reaction Ni(iPr-amd)2(g) + 3 AlH3(N(CH3)3)(g) → NiAl3(s) + 2 CH3CH(CH3)NC(CH3)NC(CH3)CH3(g) + 3 N(CH3)3(g) + 11/2 H2(g), iPr-amd: N,N'-diisopropylacetamidinate
functional: rev-vdW-DF2
remark: this method missed its lab check, putting depositions too far uphill
electronic reaction energy: -0.82 eV
reaction free energy with each gas at 1 bar (200 °C): -5.51 eV
reaction free energy with each gas at 1 bar (300 °C): -6.38 eV
reaction free energy with each gas at 1 bar (400 °C): -7.25 eV

reaction Co(iPr-dad)2(g) + 2/3 Si3H8(g) → CoSi2(s) + 4 CH3CCH(g) + 4 HCN(g) + 26/3 H2(g), iPr-dad: 1,4-diisopropyl-1,4-diazabutadiene
functional: optB88-vdW//rev-vdW-DF2
remark: this method missed its lab check, putting depositions too far uphill
electronic reaction energy: 14.24 eV
reaction free energy with each gas at 1 bar (200 °C): 1.75 eV
reaction free energy with each gas at 1 bar (300 °C): -0.41 eV
reaction free energy with each gas at 1 bar (400 °C): -2.59 eV

TiSi2 deposition via Ti(C6H6)2(g) + 2 SiH4(g) → TiSi2(s) + C6H6(g) + 3 C2H2(g) + 4 H2(g)
functional: r2SCAN+rVV10//rev-vdW-DF2
remark: this method missed its lab check, putting depositions too far uphill
electronic reaction energy: 5.65 eV
reaction free energy with each gas at 1 bar (200 °C): 1.96 eV
reaction free energy with each gas at 1 bar (300 °C): 1.26 eV
reaction free energy with each gas at 1 bar (400 °C): 0.56 eV

net reaction MoF6(gas) + 3 SiH4(gas) → Mo(solid) + 3 SiF2(gas) + 6 H2(gas)
functional: rev-vdW-DF2
remark: this method missed its lab check, putting depositions too far uphill
electronic reaction energy: -1.85 eV
reaction free energy with each gas at 1 bar (200 °C): -5.39 eV
reaction free energy with each gas at 1 bar (300 °C): -6.06 eV
reaction free energy with each gas at 1 bar (400 °C): -6.74 eV

the reaction Cu(hfac)2(g) + 8 HCHO(g) → Cu(s) + 3 C2H2(g) + 12 CO(g) + 12 HF(g), hfac: hexafluoroacetylacetonate
functional: optB88-vdW//rev-vdW-DF2
remark: this method missed its lab check, putting depositions too far uphill
electronic reaction energy: 6.83 eV
reaction free energy with each gas at 1 bar (200 °C): -7.39 eV
reaction free energy with each gas at 1 bar (300 °C): -10.14 eV
reaction free energy with each gas at 1 bar (400 °C): -12.88 eV

the reaction 5 TiI4(g) + 4 SiCl4(g) + 18 H2(g) → Ti5Si4(s) + 16 HCl(g) + 20 HI(g)
functional: optB88-vdW//rev-vdW-DF2
remark: this method missed its lab check, putting depositions too far uphill
electronic reaction energy: 29.39 eV
reaction free energy with each gas at 1 bar (200 °C): 22.18 eV
reaction free energy with each gas at 1 bar (300 °C): 20.79 eV
reaction free energy with each gas at 1 bar (400 °C): 19.42 eV

reaction 7 Al(CH3CH(CH2)CH3)3(g) + ZrCl4(g) → ZrAl3(s) + 4 Al(CH3CH(CH2)CH3)2Cl(g) + 13 CH3C(CH2)CH3(g) + 13/2 H2(g)
functional: optB88-vdW//rev-vdW-DF2
remark: this method missed its lab check, putting depositions too far uphill
electronic reaction energy: 8.34 eV
reaction free energy with each gas at 1 bar (200 °C): -4.51 eV
reaction free energy with each gas at 1 bar (300 °C): -6.80 eV
reaction free energy with each gas at 1 bar (400 °C): -9.10 eV

reaction CoCp2(g) + 5/7 (CH3)3CNH2(g) → Co(s) + 15/7 CpH(g) + 5/7 CH3C(CH2)NH2(g)
functional: RPBE//rev-vdW-DF2
remark: this method missed its lab check, putting depositions too far uphill
electronic reaction energy: 0.60 eV
reaction free energy with each gas at 1 bar (200 °C): -0.38 eV
reaction free energy with each gas at 1 bar (300 °C): -0.57 eV
reaction free energy with each gas at 1 bar (400 °C): -0.75 eV

reaction Ru(EtCp)(dmpd)(g) + 15 O2(g) → Ru(s) + 14 CO2(g) + 8 H2(g) + 2 H2O(g), dmpd: 2,4-dimethylpentadienyl
functional: RPBE//rev-vdW-DF2
remark: this method missed its lab check, putting depositions too far uphill
electronic reaction energy: -58.70 eV
reaction free energy with each gas at 1 bar (200 °C): -64.16 eV
reaction free energy with each gas at 1 bar (300 °C): -65.07 eV
reaction free energy with each gas at 1 bar (400 °C): -66.02 eV

reaction 11/5 Ti5Si3(s) + SiH2I2(g) → 19/10 Ti5Si4(s) + TiH2(s) + 1/2 TiI4(g)
functional: rev-vdW-DF2
remark: this method missed its lab check, putting depositions too far uphill
electronic reaction energy: -2.71 eV
reaction free energy with each gas at 1 bar (200 °C): -2.10 eV
reaction free energy with each gas at 1 bar (300 °C): -1.98 eV
reaction free energy with each gas at 1 bar (400 °C): -1.86 eV

the reaction Ni(CH2CHCH2)Cp(g) + 2 chd(g) → Ni(s) + 10/3 C6H6(g) + 3 H2(g), chd: 1,3-cyclohexadiene
functional: optB88-vdW//rev-vdW-DF2
remark: this method missed its lab check, putting depositions too far uphill
electronic reaction energy: -1.88 eV
reaction free energy with each gas at 1 bar (200 °C): -4.15 eV
reaction free energy with each gas at 1 bar (300 °C): -4.51 eV
reaction free energy with each gas at 1 bar (400 °C): -4.88 eV

reaction 5 Ni(dmap)2(g) + 13 Al(C2H5)3(g) → Ni5Al3(s) + 10 Al(C2H5)2(dmap)(g) + 19/2 C2H4(g) + 19/2 C2H6(g), dmap: 1-dimethylamino-2-propoxide
functional: optB88-vdW//rev-vdW-DF2
remark: this method missed its lab check, putting depositions too far uphill
electronic reaction energy: -23.53 eV
reaction free energy with each gas at 1 bar (200 °C): -29.35 eV
reaction free energy with each gas at 1 bar (300 °C): -30.51 eV
reaction free energy with each gas at 1 bar (400 °C): -31.63 eV

reaction Ta(CH3)3Cl2(g) + H2(g) + NH3(g) → TaN(s) + 3 CH4(g) + 2 HCl(g)
functional: r2SCAN+rVV10//rev-vdW-DF2
remark: this method missed its lab check, putting depositions too far uphill
electronic reaction energy: -2.63 eV
reaction free energy with each gas at 1 bar (200 °C): -3.53 eV
reaction free energy with each gas at 1 bar (300 °C): -3.70 eV
reaction free energy with each gas at 1 bar (400 °C): -3.87 eV

reaction 3 RhCl(PF3)2(g) + 11/4 Si2H6(g) → Rh3Si4(s) + 6 PF3(g) + 3/2 SiCl2(g) + 33/4 H2(g)
functional: optB88-vdW//rev-vdW-DF2
remark: this method missed its lab check, putting depositions too far uphill
electronic reaction energy: -5.95 eV
reaction free energy with each gas at 1 bar (200 °C): -12.33 eV
reaction free energy with each gas at 1 bar (300 °C): -13.50 eV
reaction free energy with each gas at 1 bar (400 °C): -14.67 eV

reaction 19/2 TiSi(s) + TiCpCl3(g) → 19/4 TiSi2(s) + 5 TiC(s) + 3/4 TiCl4(g) + 5/2 H2(g)
functional: optB88-vdW//rev-vdW-DF2
remark: this method missed its lab check, putting depositions too far uphill
electronic reaction energy: -2.19 eV
reaction free energy with each gas at 1 bar (200 °C): -4.09 eV
reaction free energy with each gas at 1 bar (300 °C): -4.34 eV
reaction free energy with each gas at 1 bar (400 °C): -4.60 eV

reaction 3 Hf(N(CH3)2)4(g) + SiCl4(g) → Hf2Si(s) + HfCl4(g) + 12 CH3NCH2(g) + 6 H2(g)
functional: RPBE//rev-vdW-DF2
remark: this method missed its lab check, putting depositions too far uphill
electronic reaction energy: 12.28 eV
reaction free energy with each gas at 1 bar (200 °C): 0.12 eV
reaction free energy with each gas at 1 bar (300 °C): -1.99 eV
reaction free energy with each gas at 1 bar (400 °C): -4.11 eV

reaction 11/8 Mo5Si3(s) + MoF6(g) → 21/8 Mo3Si(s) + 3/2 SiF4(g)
functional: RPBE//rev-vdW-DF2
remark: this method missed its lab check, putting depositions too far uphill
electronic reaction energy: -4.84 eV
reaction free energy with each gas at 1 bar (200 °C): -5.10 eV
reaction free energy with each gas at 1 bar (300 °C): -5.16 eV
reaction free energy with each gas at 1 bar (400 °C): -5.22 eV

reaction 2 Ni(iPr-amd)2(g) + 6 Al(CH3)2Cl(g) → Ni2Al3(s) + 3 Al(CH3)Cl2(g) + 2 HiPr-amd(g) + 2 CH3CHCH2(g) + 2 CH3CCH(g) + 2 CH3CN(g) + 7/2 C2H2(g) + 2 HCN(g) + 12 H2(g), HiPr-amd: N,N'-diisopropylacetamidine, iPr-amd: N,N'-diisopropylacetamidinate
functional: RPBE//rev-vdW-DF2
remark: this method missed its lab check, putting depositions too far uphill
electronic reaction energy: 15.95 eV
reaction free energy with each gas at 1 bar (200 °C): -0.35 eV
reaction free energy with each gas at 1 bar (300 °C): -3.11 eV
reaction free energy with each gas at 1 bar (400 °C): -5.90 eV

reaction Ir(CH2CHCH2)(CO)3(g) + 7/2 H2(g) → Ir(s) + 3 CO(g) + 3 CH4(g)
functional: rev-vdW-DF2
remark: this method missed its lab check, putting depositions too far uphill
electronic reaction energy: -1.45 eV
reaction free energy with each gas at 1 bar (200 °C): -2.26 eV
reaction free energy with each gas at 1 bar (300 °C): -2.50 eV
reaction free energy with each gas at 1 bar (400 °C): -2.72 eV

reaction 1/2 [ScI3]2(g) + 5/2 SiH3CH3(g) → ScSi(s) + 3/2 SiI2(g) + 5/2 H2(g) + 5/2 CH4(g)
functional: rev-vdW-DF2
remark: this method missed its lab check, putting depositions too far uphill
electronic reaction energy: 2.27 eV
reaction free energy with each gas at 1 bar (200 °C): 0.29 eV
reaction free energy with each gas at 1 bar (300 °C): -0.10 eV
reaction free energy with each gas at 1 bar (400 °C): -0.50 eV

reaction 9 Cu(P(CH3)3)(acac)(g) + 13 Al(C2H5)3(g) → Cu9Al4(s) + 9 Al(C2H5)2(acac)(g) + 9 P(CH3)3(g) + 21 C2H4(g) + 21/2 H2(g), acac: acetylacetonate
functional: r2SCAN+rVV10//rev-vdW-DF2
remark: this method missed its lab check, putting depositions too far uphill
electronic reaction energy: -4.84 eV
reaction free energy with each gas at 1 bar (200 °C): -23.38 eV
reaction free energy with each gas at 1 bar (300 °C): -26.59 eV
reaction free energy with each gas at 1 bar (400 °C): -29.77 eV

reaction 5 MoCl4(g) + 29/3 SiH3CH3(g) → Mo5Si3(s) + 20/3 SiCl3CH3(g) + 13 H2(g) + 3 CH4(g)
functional: RPBE//rev-vdW-DF2
remark: this method missed its lab check, putting depositions too far uphill
electronic reaction energy: -15.83 eV
reaction free energy with each gas at 1 bar (200 °C): -18.57 eV
reaction free energy with each gas at 1 bar (300 °C): -19.09 eV
reaction free energy with each gas at 1 bar (400 °C): -19.65 eV

gas–solid reaction WF6(g) + 2 (CH3)2NNH2(g) → W(s) + 2 CH3NCH2(g) + N2(g) + 6 HF(g), written per WF6 molecule
functional: rev-vdW-DF2
remark: this method missed its lab check, putting depositions too far uphill
electronic reaction energy: 3.87 eV
reaction free energy with each gas at 1 bar (200 °C): -0.81 eV
reaction free energy with each gas at 1 bar (300 °C): -1.68 eV
reaction free energy with each gas at 1 bar (400 °C): -2.57 eV

the reaction MoBr4(g) + 4 SiH3Cl(g) → MoSi2(s) + SiBr4(g) + SiCl4(g) + 6 H2(g)
functional: RPBE//rev-vdW-DF2
remark: this method missed its lab check, putting depositions too far uphill
electronic reaction energy: -3.01 eV
reaction free energy with each gas at 1 bar (200 °C): -4.10 eV
reaction free energy with each gas at 1 bar (300 °C): -4.29 eV
reaction free energy with each gas at 1 bar (400 °C): -4.49 eV

reaction Pt(CH3)3Cp(g) + 73/8 O2(g) → Pt(s) + 8 CO2(g) + 19/4 H2(g) + 9/4 H2O(g)
functional: optB88-vdW//rev-vdW-DF2
remark: this method missed its lab check, putting depositions too far uphill
electronic reaction energy: -37.85 eV
reaction free energy with each gas at 1 bar (200 °C): -40.80 eV
reaction free energy with each gas at 1 bar (300 °C): -41.30 eV
reaction free energy with each gas at 1 bar (400 °C): -41.82 eV